At the DFT (PBEsol) level, TiNbCrN₃ (space group No. 156) shows a computed Eg of 0.00 eV.